Simulation summary

Crystal  System  Functional  Remark  Result
wz-GaN:Sr,Ti with 4.17% Sr and 4.17% Ti as percentages of all cation sites  fully relaxed, single Ga$_{44}$Sr$_2$Ti$_2$N$_{48}$ SQS, single domain  DFT-PBEsol  not checked against measurements  piezoelectric constant e$_{33}$ 0.81 C m⁻²; piezoelectric constant e$_{31}$ -0.39 C m⁻²; piezoelectric constant e$_{15}$ -0.29 C m⁻²; piezoelectric stress constant e$_{31}$,f of a clamped thin film -0.63 C m⁻²
Na-doped wurtzite ZnO with 4.17% cation substitution and compensating O vacancies on 2.08% of O sites  fully relaxed, single Zn$_{46}$Na$_2$O$_{47}$ SQS, single domain  DFT-r2SCAN  not checked against measurements  piezoelectric constant e$_{33}$ 1.25 C m⁻²; piezoelectric constant e$_{31}$ -0.61 C m⁻²; piezoelectric constant e$_{15}$ -0.47 C m⁻²; piezoelectric stress constant e$_{31}$,f of a clamped thin film -1.28 C m⁻²
wz-AlN:Mg,Si with 25% Mg and 25% Si as percentages of all cation sites  fully relaxed, single Al$_{24}$Mg$_{12}$Si$_{12}$N$_{48}$ SQS, single domain  r2SCAN+rVV10  not checked against measurements  piezoelectric constant e$_{33}$ 1.48 C m⁻²; piezoelectric constant e$_{31}$ -0.56 C m⁻²; piezoelectric constant e$_{15}$ -0.28 C m⁻²; piezoelectric stress constant e$_{31}$,f of a clamped thin film -1.02 C m⁻²
gallium-doped wurtzite Al$_{0.75}$Sc$_{0.25}$N (8.33% of cation sites)  (0001) thin film under +2% biaxial strain, one quasirandom Al$_{32}$Sc$_{12}$Ga$_4$N$_{48}$ supercell, monodomain state  r2SCAN+rVV10  not checked against measurements  piezoelectric constant e$_{33}$ 2.73 C m⁻²; piezoelectric constant e$_{31}$ -0.62 C m⁻²; piezoelectric constant e$_{15}$ -0.15 C m⁻²; piezoelectric stress constant e$_{31}$,f of a clamped thin film -2.25 C m⁻²
polar orthorhombic Hf$_{0.5}$Zr$_{0.5}$O$_2$ (space group 29) with cation-site Pb at 9.38% and compensating O vacancies on 4.69% of the O sublattice  mechanically free, single Zr$_{15}$Hf$_{14}$Pb$_3$O$_{61}$ SQS, monodomain, long axis as 1, polarization as 3, sign of P taken from the fluorite reference  DFT-PBEsol  not checked against measurements  piezoelectric constant e$_{33}$ -1.69 C m⁻²; piezoelectric constant e$_{31}$ -1.65 C m⁻²; piezoelectric constant e$_{32}$ -2.32 C m⁻²; piezoelectric constant e$_{15}$ -0.28 C m⁻²; piezoelectric constant e$_{24}$ 0.61 C m⁻²
wurtzite AlN with Sc on 41.7% of the cation sites  (0001) film at +1% biaxial strain, one quasi-random Al28Sc20N48 cell, single domain  r2SCAN+rVV10  not checked against measurements; functionals disagree widely  piezoelectric constant e$_{33}$ 3.39 C m⁻²
wz-AlN:Zn,Si with 16.7% Zn and 16.7% Si as percentages of all cation sites  (0001) thin film under 0% biaxial strain, one quasirandom Al$_{32}$Zn$_8$Si$_8$N$_{48}$ supercell, monodomain state  r2SCAN+rVV10  not checked against measurements  piezoelectric constant e$_{33}$ 1.19 C m⁻²; piezoelectric constant e$_{31}$ -0.52 C m⁻²; piezoelectric constant e$_{15}$ -0.31 C m⁻²; piezoelectric stress constant e$_{31}$,f of a clamped thin film -0.85 C m⁻²
lutetium-doped wurtzite GaN (33.3% of cation sites)  fully relaxed, single Ga$_{32}$Lu$_{16}$N$_{48}$ SQS, single domain  r2SCAN+rVV10  not checked against measurements  piezoelectric constant e$_{33}$ 1.76 C m⁻²; piezoelectric constant e$_{31}$ -0.58 C m⁻²; piezoelectric constant e$_{15}$ -0.29 C m⁻²; piezoelectric stress constant e$_{31}$,f of a clamped thin film -1.54 C m⁻²
wurtzite Al$_{0.75}$Sc$_{0.25}$N with titanium substituted on 18.8% of cation sites and a compensating cation-vacancy concentration of 6.25% of cation sites  fully relaxed, single Al$_{24}$Sc$_{12}$Ti$_9$N$_{48}$ SQS, single domain  DFT-HSE06  not checked against measurements  piezoelectric constant e$_{33}$ 3.56 C m⁻²; piezoelectric constant e$_{31}$ -0.50 C m⁻²; piezoelectric constant e$_{15}$ -0.09 C m⁻²; piezoelectric stress constant e$_{31}$,f of a clamped thin film -4.02 C m⁻²
Gd- and Ta-codoped o-HfO$_2$ (Pca2₁), Gd at 3.12% and Ta at 3.12% of the cation sublattice  mechanically free, single Hf$_{30}$GdTaO$_{64}$ SQS, monodomain, long axis as 1, polarization as 3, sign of P taken from the fluorite reference  DFT-HSE06  not checked against measurements  piezoelectric constant e$_{33}$ -1.35 C m⁻²; piezoelectric constant e$_{31}$ -2.01 C m⁻²; piezoelectric constant e$_{32}$ -1.44 C m⁻²; piezoelectric constant e$_{15}$ -0.32 C m⁻²; piezoelectric constant e$_{24}$ 0.56 C m⁻²
wz-AlN:Ca,Hf with 16.7% Ca and 16.7% Hf as percentages of all cation sites  (0001) thin film under -3% biaxial strain, one quasirandom Al$_{32}$Ca$_8$Hf$_8$N$_{48}$ supercell, monodomain state  DFT-r2SCAN  not checked against measurements  piezoelectric constant e$_{33}$ 0.97 C m⁻²; piezoelectric constant e$_{31}$ -0.85 C m⁻²; piezoelectric constant e$_{15}$ -0.56 C m⁻²; piezoelectric stress constant e$_{31}$,f of a clamped thin film -1.26 C m⁻²
Al- and Ta-codoped o-ZrO$_2$ (Pca2₁), Al at 6.25% and Ta at 6.25% of the cation sublattice  mechanically free, single Zr$_{28}$Al$_2$Ta$_2$O$_{64}$ SQS, monodomain, long axis as 1, polarization as 3, sign of P taken from the fluorite reference  DFT (LDA)  not checked against measurements  piezoelectric constant e$_{33}$ -1.89 C m⁻²; piezoelectric constant e$_{31}$ -1.78 C m⁻²; piezoelectric constant e$_{32}$ -1.91 C m⁻²; piezoelectric constant e$_{15}$ -0.27 C m⁻²; piezoelectric constant e$_{24}$ 0.89 C m⁻²
polar orthorhombic Hf$_{0.5}$Zr$_{0.5}$O$_2$ (space group 29) with cation-site Sr at 6.25% and compensating O vacancies on 3.12% of the O sublattice  single-domain (111) epitaxial film at 0% in-plane biaxial strain, single Hf$_{15}$Zr$_{15}$Sr$_2$O$_{62}$ SQS, 1 ∥ long axis, 3 ∥ polarization defined relative to the fluorite phase  DFT-r2SCAN  not checked against measurements  piezoelectric constant e$_{33}$ -1.27 C m⁻²; piezoelectric constant e$_{31}$ -1.40 C m⁻²; piezoelectric constant e$_{32}$ -1.82 C m⁻²; piezoelectric constant e$_{15}$ -0.37 C m⁻²; piezoelectric constant e$_{24}$ 0.52 C m⁻²
Pca21-phase ZrO$_2$ with Mo on 12.5% and vacancies on 6.25% of the cation sites, the vacancies compensating the dopant charge  mechanically free, single Zr$_{26}$Mo$_4$O$_{64}$ SQS, monodomain, long axis as 1, polarization as 3, sign of P taken from the fluorite reference  r2SCAN+rVV10  not checked against measurements; functionals disagree widely  piezoelectric constant e$_{33}$ -1.65 C m⁻²
polar orthorhombic (Pca2_1) Hf$_{0.5}$Zr$_{0.5}$O$_2$, Ga on 6.25% of cation sites, Sc on 6.25% of cation sites, compensating O vacancies on 3.12% of O sites  mechanically free, single Hf$_{14}$Zr$_{14}$Ga$_2$Sc$_2$O$_{62}$ SQS, monodomain, long axis as 1, polarization as 3, sign of P taken from the fluorite reference  DFT (LDA)  not checked against measurements; a more distorted form of the stress-free polar phase is lower  piezoelectric constant e$_{33}$ -2.25 C m⁻²; piezoelectric constant e$_{31}$ -2.40 C m⁻²; piezoelectric constant e$_{32}$ -2.21 C m⁻²; piezoelectric constant e$_{15}$ -0.23 C m⁻²; piezoelectric constant e$_{24}$ 0.47 C m⁻²
wz-GaN:Mg,Ta with 25% Mg and 12.5% Ta as percentages of all cation sites  fully relaxed, single Ga$_{30}$Mg$_{12}$Ta$_6$N$_{48}$ SQS, single domain  DFT (LDA)  not checked against measurements  piezoelectric constant e$_{33}$ 1.36 C m⁻²; piezoelectric constant e$_{31}$ -0.46 C m⁻²; piezoelectric constant e$_{15}$ -0.28 C m⁻²; piezoelectric stress constant e$_{31}$,f of a clamped thin film -1.01 C m⁻²
wurtzite Al0.67Sc0.33N with Ga on 8.33% of the cation sites  (0001) film at +1% biaxial strain, one quasi-random Al28Sc16Ga4N48 cell, single domain  DFT (LDA)  not checked against measurements  piezoelectric constant e$_{33}$ 3.21 C m⁻²; piezoelectric constant e$_{31}$ -0.80 C m⁻²; piezoelectric constant e$_{15}$ -0.20 C m⁻²; piezoelectric stress constant e$_{31}$,f of a clamped thin film -3.46 C m⁻²
wurtzite ZnO with 2.08% of the anions replaced by S  unstrained single-domain Zn$_{48}$O$_{47}$S supercell  DFT-r2SCAN  not checked against measurements  piezoelectric constant e$_{33}$ 1.24 C m⁻²; piezoelectric constant e$_{31}$ -0.62 C m⁻²; piezoelectric constant e$_{15}$ -0.49 C m⁻²; piezoelectric stress constant e$_{31}$,f of a clamped thin film -1.25 C m⁻²
lutetium-doped wurtzite Al$_{0.75}$Sc$_{0.25}$N (8.33% of cation sites)  fully relaxed, single Al$_{32}$Sc$_{12}$Lu$_4$N$_{48}$ SQS, single domain  DFT-HSE06  not checked against measurements  piezoelectric constant e$_{33}$ 2.42 C m⁻²; piezoelectric constant e$_{31}$ -0.73 C m⁻²; piezoelectric constant e$_{15}$ -0.26 C m⁻²; piezoelectric stress constant e$_{31}$,f of a clamped thin film -2.16 C m⁻²
yttrium-doped wurtzite Al$_{0.83}$Sc$_{0.17}$N (8.33% of cation sites)  fully relaxed, single Al$_{36}$Sc$_8$Y$_4$N$_{48}$ SQS, single domain  DFT-HSE06  not checked against measurements  piezoelectric constant e$_{33}$ 2.19 C m⁻²; piezoelectric constant e$_{31}$ -0.72 C m⁻²; piezoelectric constant e$_{15}$ -0.31 C m⁻²; piezoelectric stress constant e$_{31}$,f of a clamped thin film -1.84 C m⁻²
polar orthorhombic Hf$_{0.5}$Zr$_{0.5}$O$_2$ (space group 29) with a cation-site Ce fraction of 6.25%  single-domain (111) epitaxial film at 0% in-plane biaxial strain, single Hf$_{15}$Zr$_{15}$Ce$_2$O$_{64}$ SQS, 1 ∥ long axis, 3 ∥ polarization defined relative to the fluorite phase  r2SCAN+rVV10  not checked against measurements  piezoelectric constant e$_{33}$ -1.56 C m⁻²; piezoelectric constant e$_{31}$ -1.56 C m⁻²; piezoelectric constant e$_{32}$ -1.64 C m⁻²; piezoelectric constant e$_{15}$ -0.20 C m⁻²; piezoelectric constant e$_{24}$ 0.69 C m⁻²
polar orthorhombic HfO$_2$ (space group 29) with cation-site Be at 3.12% and compensating O vacancies on 1.56% of the O sublattice  mechanically free, single Hf$_{31}$BeO$_{63}$ SQS, monodomain, long axis as 1, polarization as 3, sign of P taken from the fluorite reference  DFT (LDA)  not checked against measurements  piezoelectric constant e$_{33}$ -1.73 C m⁻²; piezoelectric constant e$_{31}$ -1.21 C m⁻²; piezoelectric constant e$_{32}$ -1.43 C m⁻²; piezoelectric constant e$_{15}$ -0.08 C m⁻²; piezoelectric constant e$_{24}$ 0.66 C m⁻²
wurtzite AlN with Zn on 12.5% of the cation sites and Ge on 12.5% of the cation sites  stress-free, one quasi-random Al36Zn6Ge6N48 cell, single domain  DFT-r2SCAN  not checked against measurements  piezoelectric constant e$_{33}$ 1.17 C m⁻²; piezoelectric constant e$_{31}$ -0.52 C m⁻²; piezoelectric constant e$_{15}$ -0.31 C m⁻²; piezoelectric stress constant e$_{31}$,f of a clamped thin film -0.83 C m⁻²
polar orthorhombic Hf$_{0.5}$Zr$_{0.5}$O$_2$ (space group 29) with cation-site Dy at 6.25% and compensating O vacancies on 1.56% of the O sublattice  mechanically free, single Hf$_{15}$Zr$_{15}$Dy$_2$O$_{63}$ SQS, monodomain, long axis as 1, polarization as 3, sign of P taken from the fluorite reference  r2SCAN+rVV10  not checked against measurements  piezoelectric constant e$_{33}$ -1.46 C m⁻²; piezoelectric constant e$_{31}$ -1.31 C m⁻²; piezoelectric constant e$_{32}$ -1.60 C m⁻²; piezoelectric constant e$_{15}$ -0.19 C m⁻²; piezoelectric constant e$_{24}$ 0.65 C m⁻²
wurtzite Al0.83Sc0.17N with In on 12.5% of the cation sites  stress-free, one quasi-random Al34Sc8In6N48 cell, single domain  DFT (LDA)  not checked against measurements  piezoelectric constant e$_{33}$ 1.91 C m⁻²; piezoelectric constant e$_{31}$ -0.71 C m⁻²; piezoelectric constant e$_{15}$ -0.36 C m⁻²; piezoelectric stress constant e$_{31}$,f of a clamped thin film -1.60 C m⁻²
polar orthorhombic (Pca21) ZrO2 with Al on 3.12% of the cation sites and Ta on 3.12% of the cation sites  stress-free, one quasi-random Zr30AlTaO64 cell, single domain, axis 1 the long one and 3 along the polarization as counted from fluorite  DFT-HSE06  not checked against measurements  piezoelectric constant e$_{33}$ -1.57 C m⁻²; piezoelectric constant e$_{31}$ -2.53 C m⁻²; piezoelectric constant e$_{32}$ -1.94 C m⁻²; piezoelectric constant e$_{15}$ -0.43 C m⁻²; piezoelectric constant e$_{24}$ 0.72 C m⁻²
wz-AlN:Ca,Zr with 8.33% Ca and 8.33% Zr as percentages of all cation sites  (0001) thin film under +2% biaxial strain, one quasirandom Al$_{40}$Ca$_4$Zr$_4$N$_{48}$ supercell, monodomain state  DFT (LDA)  not checked against measurements  piezoelectric constant e$_{33}$ 2.50 C m⁻²; piezoelectric constant e$_{31}$ -0.63 C m⁻²; piezoelectric constant e$_{15}$ -0.25 C m⁻²; piezoelectric stress constant e$_{31}$,f of a clamped thin film -1.95 C m⁻²
wurtzite GaN with Dy on 16.7% of the cation sites  stress-free, one quasi-random Ga40Dy8N48 cell, single domain  r2SCAN+rVV10  not checked against measurements  piezoelectric constant e$_{33}$ 1.26 C m⁻²; piezoelectric constant e$_{31}$ -0.56 C m⁻²; piezoelectric constant e$_{15}$ -0.34 C m⁻²; piezoelectric stress constant e$_{31}$,f of a clamped thin film -1.06 C m⁻²
polar orthorhombic (Pca21) ZrO2 with Y on 18.8% of the cation sites and compensating vacancies on 4.69% of the O sites  stress-free, one quasi-random Zr26Y6O61 cell, single domain, axis 1 the long one and 3 along the polarization as counted from fluorite  DFT-HSE06  not checked against measurements; the polar phase is strongly distorted; a more distorted form of the stress-free polar phase is lower  piezoelectric constant e$_{33}$ 0.11 C m⁻²; piezoelectric constant e$_{31}$ 0.40 C m⁻²; piezoelectric constant e$_{32}$ -0.22 C m⁻²; piezoelectric constant e$_{15}$ 0.17 C m⁻²; piezoelectric constant e$_{24}$ 0.74 C m⁻²
wurtzite GaN with Li on 2.08% of the cation sites and Zr on 4.17% of the cation sites  stress-free, one quasi-random Ga45Zr2LiN48 cell, single domain  DFT-r2SCAN  not checked against measurements  piezoelectric constant e$_{33}$ 0.89 C m⁻²; piezoelectric constant e$_{31}$ -0.43 C m⁻²; piezoelectric constant e$_{15}$ -0.28 C m⁻²; piezoelectric stress constant e$_{31}$,f of a clamped thin film -0.68 C m⁻²
scandium-doped wurtzite GaN (12.5% of cation sites)  fully relaxed, single Ga$_{42}$Sc$_6$N$_{48}$ SQS, single domain  DFT (LDA)  not checked against measurements  piezoelectric constant e$_{33}$ 1.11 C m⁻²; piezoelectric constant e$_{31}$ -0.51 C m⁻²; piezoelectric constant e$_{15}$ -0.31 C m⁻²; piezoelectric stress constant e$_{31}$,f of a clamped thin film -0.89 C m⁻²
polar orthorhombic ZrO$_2$ (space group 29) with cation-site Ga at 6.25% and compensating O vacancies on 1.56% of the O sublattice  single-domain (111) epitaxial film at 0% in-plane biaxial strain, single Zr$_{30}$Ga$_2$O$_{63}$ SQS, 1 ∥ long axis, 3 ∥ polarization defined relative to the fluorite phase  DFT-PBEsol  not checked against measurements  piezoelectric constant e$_{33}$ -1.31 C m⁻²; piezoelectric constant e$_{31}$ -1.10 C m⁻²; piezoelectric constant e$_{32}$ -1.87 C m⁻²; piezoelectric constant e$_{15}$ -0.22 C m⁻²; piezoelectric constant e$_{24}$ 1.01 C m⁻²